Relaxed structures from a DFT study of Si2Cl6 adsorbed on Si-terminated PtSi(011) (axes b < a < c) precovered with 15.8 Si per nm²

They can include metastable forms and reference structures, such as a clean host or a free molecule. Learned potentials proposed many of the starting structures, and made any amorphous part.

A slab (Cl6Pt48Si75), relaxed in rev-vdW-DF2 with the first 48 atoms held:
129
Lattice="13.2958 0 0 -5.9615 11.8844 0 0 0 30" pbc="T T F"
Si 6.135 1.099 6
Si 12.101 1.52 6
Si 1.321 4.07 6
Si 7.286 4.491 6
Si -3.494 7.041 6
Si 2.472 7.462 6
Si 4.988 10.012 6
Si -2.342 10.433 6
Pt 3.877 0.831 6.859
Pt 8.06 2.352 6.859
Pt -0.938 3.802 6.859
Pt 3.245 5.323 6.859
Pt 7.544 6.773 6.859
Pt -1.569 8.294 6.859
Pt 2.729 9.744 6.859
Pt 6.912 11.265 6.859
Pt 10.164 0.376 7.21
Pt 1.167 1.826 7.21
Pt 5.35 3.347 7.21
Pt 9.648 4.797 7.21
Pt 0.535 6.318 7.21
Pt 4.834 7.768 7.21
Pt -4.279 9.289 7.21
Pt 0.019 10.739 7.21
Si 7.906 0.108 8.069
Si 10.422 2.658 8.069
Si 3.091 3.079 8.069
Si 5.607 5.629 8.069
Si -1.723 6.051 8.069
Si 0.793 8.601 8.069
Si 6.758 9.022 8.069
Si -4.021 11.572 8.069
Si 4.608 0.151 9.099
Si 7.124 2.701 9.099
Si -0.206 3.122 9.099
Si 2.31 5.672 9.099
Si 8.275 6.093 9.099
Si -2.505 8.643 9.099
Si 3.461 9.065 9.099
Si 5.977 11.615 9.099
Pt 0.567 0.984 9.958
Pt 4.866 2.433 9.958
Pt 9.049 3.955 9.958
Pt 0.051 5.405 9.958
Pt 4.234 6.926 9.958
Pt 8.533 8.376 9.958
Pt -0.58 9.897 9.958
Pt 3.719 11.347 9.958
Pt 6.951 0.45 10.276
Pt 11.158 1.958 10.274
Pt 2.113 3.392 10.283
Pt 6.35 4.928 10.3
Pt -2.695 6.37 10.291
Pt 1.511 7.901 10.316
Pt -3.316 10.868 10.3
Pt 5.831 9.365 10.38
Si 2.904 1.281 11.114
Si 8.895 1.698 11.11
Si -1.915 4.25 11.112
Si 4.077 4.642 11.059
Si -0.755 7.64 11.124
Si 1.766 10.205 11.107
Si 6.579 7.211 11.156
Si 7.733 10.632 11.263
Si -0.366 1.252 12.221
Si 0.741 4.669 12.207
Si 3.302 7.174 12.219
Si 9.26 7.605 12.198
Si -1.557 10.237 12.186
Si 4.44 10.529 12.207
Si 5.609 1.807 12.276
Si 8.044 4.277 12.268
Pt 10.63 0.916 12.945
Pt -3.886 9.858 13.031
Pt 0.431 11.508 13.016
Pt 1.549 2.566 13.075
Pt 10.07 5.517 13.121
Pt 0.981 6.902 13.074
Pt 5.224 8.43 13.2
Pt 3.59 0.474 13.274
Pt 8.049 2.014 13.349
Pt -1.179 3.433 13.29
Pt 3.156 4.933 13.266
Pt -1.68 8.028 13.336
Pt 2.49 9.341 13.264
Pt 7.326 6.424 13.371
Pt 6.764 10.978 13.66
Pt 5.99 3.798 13.783
Si 3.814 2.752 14.197
Si 9.903 3.269 14.234
Si -0.96 5.772 14.171
Si 4.995 6.106 14.243
Si 7.587 8.73 14.241
Si 0.211 9.324 14.155
Si 2.729 11.654 14.153
Si 1.33 0.471 14.396
Si 5.592 0.009 15.309
Si 11.206 0.274 15.373
Si -3.377 9.442 15.504
Si 1.034 2.746 15.61
Si 1.14 6.474 15.566
Si 4.42 8.424 15.59
Si 11.979 2.481 15.687
Si 10.155 5.52 15.683
Si 2.71 4.774 15.801
Si 8.059 6.574 15.8
Si 2.075 8.695 15.789
Si -2.696 11.645 15.773
Si 6.072 2.425 15.877
Si -1.446 8.258 15.941
Si 8.37 1.888 16.002
Si 6.38 4.961 16.084
Si 6.137 10.021 16.052
Si 3.161 11.561 16.475
Si 3.751 2.733 16.613
Si 0.197 9.907 16.6
Si -0.986 6.056 16.718
Si 4.48 6.284 16.656
Si 10.06 3.412 16.768
Si 8.047 8.734 16.762
Si 2.04 1.198 17.228
Cl 5.738 0.593 19.208
Cl -2.418 9.925 19.325
Cl 0.581 7.513 19.55
Cl 2.711 10.077 19.834
Si -0.82 10.815 20.263
Si 0.963 9.275 20.532
Cl -1.437 11.447 22.112
Cl 1.163 8.862 22.53

A slab (Cl6Pt48Si75), relaxed in rev-vdW-DF2 with the first 48 atoms held:
129
Lattice="13.2958 0 0 -5.9615 11.8844 0 0 0 30" pbc="T T F"
Si 6.135 1.099 6
Si 12.101 1.52 6
Si 1.321 4.07 6
Si 7.286 4.491 6
Si -3.494 7.041 6
Si 2.472 7.462 6
Si 4.988 10.012 6
Si -2.342 10.433 6
Pt 3.877 0.831 6.859
Pt 8.06 2.352 6.859
Pt -0.938 3.802 6.859
Pt 3.245 5.323 6.859
Pt 7.544 6.773 6.859
Pt -1.569 8.294 6.859
Pt 2.729 9.744 6.859
Pt 6.912 11.265 6.859
Pt 10.164 0.376 7.21
Pt 1.167 1.826 7.21
Pt 5.35 3.347 7.21
Pt 9.648 4.797 7.21
Pt 0.535 6.318 7.21
Pt 4.834 7.768 7.21
Pt -4.279 9.289 7.21
Pt 0.019 10.739 7.21
Si 7.906 0.108 8.069
Si 10.422 2.658 8.069
Si 3.091 3.079 8.069
Si 5.607 5.629 8.069
Si -1.723 6.051 8.069
Si 0.793 8.601 8.069
Si 6.758 9.022 8.069
Si -4.021 11.572 8.069
Si 4.608 0.151 9.099
Si 7.124 2.701 9.099
Si -0.206 3.122 9.099
Si 2.31 5.672 9.099
Si 8.275 6.093 9.099
Si -2.505 8.643 9.099
Si 3.461 9.065 9.099
Si 5.977 11.615 9.099
Pt 0.567 0.984 9.958
Pt 4.866 2.433 9.958
Pt 9.049 3.955 9.958
Pt 0.051 5.405 9.958
Pt 4.234 6.926 9.958
Pt 8.533 8.376 9.958
Pt -0.58 9.897 9.958
Pt 3.719 11.347 9.958
Pt 6.953 0.449 10.279
Pt 11.158 1.958 10.277
Pt 2.11 3.392 10.282
Pt 6.35 4.929 10.301
Pt -2.692 6.37 10.294
Pt 1.51 7.903 10.317
Pt -3.315 10.868 10.298
Pt 5.829 9.366 10.377
Si 2.901 1.281 11.105
Si 8.896 1.698 11.113
Si -1.915 4.25 11.116
Si 4.076 4.642 11.055
Si -0.755 7.641 11.128
Si 1.768 10.204 11.116
Si 6.581 7.212 11.157
Si 7.731 10.633 11.259
Si -0.371 1.255 12.221
Si 0.738 4.671 12.208
Si 3.296 7.178 12.216
Si 9.266 7.604 12.197
Si -1.554 10.237 12.186
Si 4.434 10.533 12.209
Si 5.608 1.801 12.27
Si 8.055 4.276 12.268
Pt 10.629 0.918 12.953
Pt -3.888 9.859 13.022
Pt 0.431 11.508 13.021
Pt 1.543 2.567 13.076
Pt 10.074 5.52 13.133
Pt 0.98 6.904 13.072
Pt 5.227 8.43 13.184
Pt 3.584 0.473 13.259
Pt -1.179 3.439 13.298
Pt 3.152 4.931 13.259
Pt -1.678 8.035 13.338
Pt 2.49 9.344 13.279
Pt 8.052 2.014 13.353
Pt 7.332 6.423 13.373
Pt 6.761 10.976 13.654
Pt 5.989 3.799 13.757
Si 3.815 2.748 14.18
Si 9.904 3.271 14.242
Si -0.957 5.78 14.181
Si 4.994 6.111 14.216
Si 7.589 8.731 14.234
Si 0.21 9.334 14.178
Si 2.726 11.657 14.169
Si 1.325 0.47 14.39
Si 5.596 0.01 15.315
Si 11.201 0.273 15.384
Si -3.381 9.449 15.496
Si 1.035 2.742 15.616
Si 1.138 6.477 15.567
Si 4.408 8.43 15.567
Si 11.979 2.48 15.692
Si 10.168 5.527 15.699
Si 2.71 4.776 15.791
Si 8.07 6.583 15.803
Si 2.064 8.698 15.811
Si -2.696 11.65 15.76
Si 6.077 2.434 15.864
Si -1.445 8.276 15.947
Si 8.37 1.898 16.008
Si 6.39 4.967 16.05
Si 6.131 10.016 16.037
Si 3.151 11.572 16.496
Si 3.76 2.735 16.59
Si 4.487 6.285 16.617
Si 0.195 9.923 16.639
Si -0.981 6.086 16.741
Si 10.064 3.417 16.777
Si 8.046 8.745 16.759
Si 2.062 1.204 17.232
Cl 1.96 6.965 19.236
Cl 4.439 9.236 19.295
Cl 6.98 6.363 19.599
Cl 4.478 4.128 19.766
Si 3.615 7.626 20.262
Si 5.209 5.891 20.522
Cl 3.001 8.238 22.118
Cl 5.585 5.636 22.52

A slab (Cl6Pt48Si75), relaxed in rev-vdW-DF2 with the first 48 atoms held:
129
Lattice="13.2958 0 0 -5.9615 11.8844 0 0 0 30" pbc="T T F"
Si 6.135 1.099 6
Si 12.101 1.52 6
Si 1.321 4.07 6
Si 7.286 4.491 6
Si -3.494 7.041 6
Si 2.472 7.462 6
Si 4.988 10.012 6
Si -2.342 10.433 6
Pt 3.877 0.831 6.859
Pt 8.06 2.352 6.859
Pt -0.938 3.802 6.859
Pt 3.245 5.323 6.859
Pt 7.544 6.773 6.859
Pt -1.569 8.294 6.859
Pt 2.729 9.744 6.859
Pt 6.912 11.265 6.859
Pt 10.164 0.376 7.21
Pt 1.167 1.826 7.21
Pt 5.35 3.347 7.21
Pt 9.648 4.797 7.21
Pt 0.535 6.318 7.21
Pt 4.834 7.768 7.21
Pt -4.279 9.289 7.21
Pt 0.019 10.739 7.21
Si 7.906 0.108 8.069
Si 10.422 2.658 8.069
Si 3.091 3.079 8.069
Si 5.607 5.629 8.069
Si -1.723 6.051 8.069
Si 0.793 8.601 8.069
Si 6.758 9.022 8.069
Si -4.021 11.572 8.069
Si 4.608 0.151 9.099
Si 7.124 2.701 9.099
Si -0.206 3.122 9.099
Si 2.31 5.672 9.099
Si 8.275 6.093 9.099
Si -2.505 8.643 9.099
Si 3.461 9.065 9.099
Si 5.977 11.615 9.099
Pt 0.567 0.984 9.958
Pt 4.866 2.433 9.958
Pt 9.049 3.955 9.958
Pt 0.051 5.405 9.958
Pt 4.234 6.926 9.958
Pt 8.533 8.376 9.958
Pt -0.58 9.897 9.958
Pt 3.719 11.347 9.958
Pt 6.951 0.451 10.275
Pt 11.159 1.958 10.274
Pt 2.113 3.392 10.283
Pt 6.35 4.928 10.3
Pt -2.695 6.37 10.291
Pt 1.511 7.901 10.315
Pt -3.316 10.868 10.3
Pt 5.831 9.365 10.38
Si 2.904 1.281 11.114
Si 8.895 1.698 11.11
Si -1.915 4.25 11.112
Si 4.077 4.642 11.059
Si -0.755 7.64 11.124
Si 1.766 10.205 11.107
Si 6.579 7.211 11.157
Si 7.733 10.632 11.263
Si -0.365 1.252 12.221
Si 0.741 4.668 12.207
Si 3.302 7.174 12.219
Si 9.26 7.605 12.198
Si -1.557 10.237 12.186
Si 4.44 10.529 12.207
Si 5.609 1.807 12.275
Si 8.045 4.277 12.268
Pt 10.63 0.916 12.944
Pt -3.886 9.858 13.03
Pt 0.431 11.508 13.015
Pt 1.55 2.566 13.076
Pt 10.07 5.518 13.122
Pt 0.981 6.902 13.074
Pt 5.224 8.43 13.201
Pt 3.59 0.474 13.274
Pt 8.049 2.014 13.349
Pt -1.179 3.434 13.29
Pt 3.157 4.933 13.266
Pt -1.68 8.028 13.337
Pt 2.491 9.34 13.263
Pt 7.326 6.424 13.371
Pt 6.765 10.978 13.661
Pt 5.99 3.798 13.782
Si 3.815 2.752 14.197
Si 9.903 3.269 14.234
Si -0.96 5.772 14.171
Si 4.995 6.107 14.243
Si 7.588 8.73 14.241
Si 0.212 9.325 14.154
Si 2.729 11.654 14.152
Si 1.33 0.471 14.396
Si 5.593 0.009 15.309
Si 11.207 0.274 15.372
Si -3.376 9.442 15.504
Si 1.035 2.746 15.612
Si 1.14 6.473 15.565
Si 4.421 8.424 15.591
Si 11.98 2.481 15.687
Si 10.156 5.52 15.683
Si 2.712 4.773 15.802
Si 8.06 6.575 15.801
Si 2.076 8.694 15.786
Si -2.695 11.645 15.773
Si 6.074 2.425 15.875
Si -1.444 8.258 15.943
Si 8.371 1.887 16.002
Si 6.382 4.961 16.083
Si 6.139 10.021 16.052
Si 3.162 11.56 16.474
Si 3.753 2.732 16.613
Si 0.2 9.906 16.599
Si -0.985 6.056 16.719
Si 4.481 6.283 16.657
Si 10.061 3.412 16.769
Si 8.049 8.734 16.762
Si 2.042 1.198 17.229
Cl 5.8 0.598 19.196
Cl -2.376 9.95 19.345
Cl 0.623 7.52 19.531
Cl 2.764 10.071 19.834
Si -0.761 10.829 20.262
Si 1.011 9.275 20.523
Cl -1.351 11.474 22.115
Cl 1.205 8.848 22.518

A slab (Cl6Pt48Si75), relaxed in rev-vdW-DF2 with the first 48 atoms held:
129
Lattice="13.2958 0 0 -5.9615 11.8844 0 0 0 30" pbc="T T F"
Si 6.135 1.099 6
Si 12.101 1.52 6
Si 1.321 4.07 6
Si 7.286 4.491 6
Si -3.494 7.041 6
Si 2.472 7.462 6
Si 4.988 10.012 6
Si -2.342 10.433 6
Pt 3.877 0.831 6.859
Pt 8.06 2.352 6.859
Pt -0.938 3.802 6.859
Pt 3.245 5.323 6.859
Pt 7.544 6.773 6.859
Pt -1.569 8.294 6.859
Pt 2.729 9.744 6.859
Pt 6.912 11.265 6.859
Pt 10.164 0.376 7.21
Pt 1.167 1.826 7.21
Pt 5.35 3.347 7.21
Pt 9.648 4.797 7.21
Pt 0.535 6.318 7.21
Pt 4.834 7.768 7.21
Pt -4.279 9.289 7.21
Pt 0.019 10.739 7.21
Si 7.906 0.108 8.069
Si 10.422 2.658 8.069
Si 3.091 3.079 8.069
Si 5.607 5.629 8.069
Si -1.723 6.051 8.069
Si 0.793 8.601 8.069
Si 6.758 9.022 8.069
Si -4.021 11.572 8.069
Si 4.608 0.151 9.099
Si 7.124 2.701 9.099
Si -0.206 3.122 9.099
Si 2.31 5.672 9.099
Si 8.275 6.093 9.099
Si -2.505 8.643 9.099
Si 3.461 9.065 9.099
Si 5.977 11.615 9.099
Pt 0.567 0.984 9.958
Pt 4.866 2.433 9.958
Pt 9.049 3.955 9.958
Pt 0.051 5.405 9.958
Pt 4.234 6.926 9.958
Pt 8.533 8.376 9.958
Pt -0.58 9.897 9.958
Pt 3.719 11.347 9.958
Pt 6.953 0.449 10.279
Pt 11.158 1.958 10.278
Pt 2.11 3.392 10.282
Pt 6.351 4.929 10.301
Pt -2.693 6.37 10.293
Pt 1.511 7.902 10.316
Pt -3.315 10.869 10.296
Pt 5.829 9.365 10.377
Si 2.902 1.282 11.105
Si 8.896 1.698 11.114
Si -1.915 4.25 11.116
Si 4.077 4.642 11.056
Si -0.755 7.641 11.126
Si 1.767 10.204 11.113
Si 6.579 7.212 11.158
Si 7.731 10.633 11.256
Si -0.37 1.255 12.22
Si 0.738 4.67 12.208
Si 3.297 7.177 12.218
Si 9.263 7.603 12.196
Si -1.552 10.238 12.185
Si 4.434 10.532 12.208
Si 5.611 1.805 12.273
Si 8.05 4.275 12.27
Pt 10.63 0.916 12.955
Pt -3.886 9.86 13.018
Pt 0.432 11.508 13.022
Pt 1.545 2.566 13.076
Pt 10.072 5.519 13.129
Pt 0.978 6.904 13.071
Pt 5.225 8.431 13.19
Pt 3.586 0.474 13.26
Pt -1.179 3.438 13.297
Pt 3.152 4.931 13.261
Pt -1.681 8.034 13.336
Pt 2.488 9.344 13.275
Pt 8.053 2.012 13.355
Pt 7.329 6.422 13.374
Pt 6.764 10.977 13.649
Pt 5.993 3.8 13.777
Si 3.818 2.749 14.182
Si 9.903 3.271 14.241
Si -0.961 5.779 14.178
Si 4.993 6.11 14.224
Si 7.592 8.73 14.229
Si 0.208 9.331 14.173
Si 2.728 11.655 14.172
Si 1.329 0.468 14.389
Si 5.598 0.007 15.316
Si 11.206 0.272 15.384
Si -3.375 9.445 15.489
Si 1.036 2.739 15.617
Si 1.136 6.473 15.565
Si 4.412 8.429 15.575
Si 11.981 2.481 15.692
Si 10.161 5.527 15.693
Si 2.702 4.768 15.791
Si 8.061 6.58 15.806
Si 2.066 8.695 15.799
Si -2.694 11.647 15.758
Si 6.078 2.427 15.87
Si -1.444 8.268 15.947
Si 8.373 1.892 16.01
Si 6.141 10.016 16.029
Si 6.381 4.964 16.073
Si 3.161 11.567 16.5
Si 3.759 2.729 16.594
Si 4.474 6.284 16.625
Si 0.197 9.917 16.633
Si -0.984 6.074 16.736
Si 10.064 3.417 16.774
Si 8.052 8.745 16.753
Si 2.057 1.195 17.231
Cl 1.808 7.317 19.216
Cl 4.984 9.325 19.347
Cl 6.761 6.485 19.704
Cl 3.478 4.462 19.777
Si 3.181 6.385 20.427
Si 5.209 7.606 20.445
Cl 2.42 6.321 22.327
Cl 5.663 8.122 22.374

A slab (Cl6Pt48Si75), relaxed in rev-vdW-DF2 with the first 48 atoms held:
129
Lattice="13.2958 0 0 -5.9615 11.8844 0 0 0 30" pbc="T T F"
Si 6.135 1.099 6
Si 12.101 1.52 6
Si 1.321 4.07 6
Si 7.286 4.491 6
Si -3.494 7.041 6
Si 2.472 7.462 6
Si 4.988 10.012 6
Si -2.342 10.433 6
Pt 3.877 0.831 6.859
Pt 8.06 2.352 6.859
Pt -0.938 3.802 6.859
Pt 3.245 5.323 6.859
Pt 7.544 6.773 6.859
Pt -1.569 8.294 6.859
Pt 2.729 9.744 6.859
Pt 6.912 11.265 6.859
Pt 10.164 0.376 7.21
Pt 1.167 1.826 7.21
Pt 5.35 3.347 7.21
Pt 9.648 4.797 7.21
Pt 0.535 6.318 7.21
Pt 4.834 7.768 7.21
Pt -4.279 9.289 7.21
Pt 0.019 10.739 7.21
Si 7.906 0.108 8.069
Si 10.422 2.658 8.069
Si 3.091 3.079 8.069
Si 5.607 5.629 8.069
Si -1.723 6.051 8.069
Si 0.793 8.601 8.069
Si 6.758 9.022 8.069
Si -4.021 11.572 8.069
Si 4.608 0.151 9.099
Si 7.124 2.701 9.099
Si -0.206 3.122 9.099
Si 2.31 5.672 9.099
Si 8.275 6.093 9.099
Si -2.505 8.643 9.099
Si 3.461 9.065 9.099
Si 5.977 11.615 9.099
Pt 0.567 0.984 9.958
Pt 4.866 2.433 9.958
Pt 9.049 3.955 9.958
Pt 0.051 5.405 9.958
Pt 4.234 6.926 9.958
Pt 8.533 8.376 9.958
Pt -0.58 9.897 9.958
Pt 3.719 11.347 9.958
Pt 6.952 0.45 10.276
Pt 11.158 1.957 10.277
Pt 2.112 3.392 10.283
Pt 6.35 4.929 10.3
Pt -2.696 6.369 10.29
Pt 1.512 7.901 10.314
Pt -3.316 10.868 10.3
Pt 5.83 9.365 10.38
Si 2.902 1.282 11.111
Si 8.895 1.697 11.111
Si -1.915 4.25 11.113
Si 4.077 4.643 11.061
Si -0.754 7.639 11.119
Si 1.767 10.204 11.107
Si 6.579 7.211 11.158
Si 7.731 10.632 11.261
Si -0.367 1.253 12.222
Si 0.742 4.667 12.207
Si 3.301 7.175 12.22
Si 9.26 7.605 12.197
Si -1.558 10.24 12.184
Si 4.436 10.53 12.209
Si 5.608 1.809 12.275
Si 8.045 4.276 12.27
Pt 10.63 0.916 12.954
Pt -3.888 9.858 13.029
Pt 0.43 11.51 13.013
Pt 1.55 2.568 13.08
Pt 10.07 5.519 13.127
Pt 0.98 6.902 13.066
Pt 5.221 8.43 13.199
Pt 3.587 0.475 13.269
Pt 8.05 2.01 13.349
Pt -1.178 3.435 13.292
Pt 3.157 4.934 13.27
Pt -1.68 8.031 13.325
Pt 2.485 9.344 13.268
Pt 7.327 6.425 13.374
Pt 6.763 10.977 13.656
Pt 5.993 3.797 13.783
Si 3.816 2.752 14.197
Si 9.903 3.268 14.231
Si -0.96 5.776 14.163
Si 4.996 6.107 14.243
Si 7.587 8.73 14.241
Si 0.203 9.335 14.159
Si 2.728 11.653 14.168
Si 1.326 0.472 14.396
Si 5.593 0.011 15.306
Si 11.205 0.272 15.381
Si -3.389 9.447 15.505
Si 1.036 2.748 15.616
Si 1.145 6.475 15.553
Si 4.41 8.421 15.588
Si 11.982 2.481 15.687
Si 10.158 5.526 15.69
Si 2.712 4.775 15.807
Si 8.061 6.58 15.806
Si 2.063 8.699 15.785
Si -2.695 11.646 15.764
Si 6.072 2.425 15.876
Si -1.449 8.274 15.923
Si 8.366 1.885 16.004
Si 6.133 10.015 16.04
Si 6.385 4.963 16.081
Si 3.161 11.564 16.497
Si 3.754 2.731 16.613
Si 0.189 9.918 16.617
Si -0.985 6.085 16.704
Si 4.483 6.283 16.656
Si 10.057 3.41 16.753
Si 8.042 8.739 16.771
Si 2.045 1.191 17.225
Cl 1.704 7.425 19.213
Cl 0.969 4.142 19.318
Cl -2.063 8.19 19.538
Cl 10.544 4.953 20.077
Si 0.747 5.945 20.272
Si -1.532 6.514 20.602
Cl 1.646 5.796 22.108
Cl -1.814 6.925 22.59
